First-principles data

HSEsol gives the (001) surface of PdCuSn (space group I4/mmm) (13.5 Å film) a WF of 4.71 eV.

TM predicts that orthorhombic La2CoO4 (space group Cmce) has a net spin moment of 0.24 μB per atom.

MS0 predicts that Fe substituting for Ru in Ti3MoRu2 (space group P4/mmm) (1 in 8) (remark: doubtful: it includes the strain energy of another functional's geometry) has a substitution energy E_sub of 0.95 eV.

r2SCAN+SOC gives the (11-20) facet of CaMgAu2 (space group R-3m, #166) (9.3 Å film) a WF of 3.70 eV.

DFT-r2SCAN predicts that a zinc substitutional on germanium (Zn(Ge)) in BaMg2AgGe (space group I4mm, #107) (1 in 5) has a substitution energy E_sub of 1.38 eV.

optB88-vdW predicts that a neutral tin monovacancy (V(Sn)) (4-fold site) in Ba2ScPd4Sn3 (space group P-4m2, #115) (30-atom cell, from the pure elements) (remark: doubtful: it includes the strain energy of another functional's geometry) has an E_f of 2.59 eV.

MACE-MPA-0 (machine-learned potential) predicts that Pd substituting for Ni in Ni2GaSi (space group P4/mmm) (1 in 16) has a substitution energy E_sub of 0.15 eV.

DFT-r2SCAN gives a neutral Ga vacancy in CsGaSe2 (space group C2/c) (32-atom cell) a total spin moment per cell of 1 μB and a largest atomic spin magnetic moment of 0.250 μB.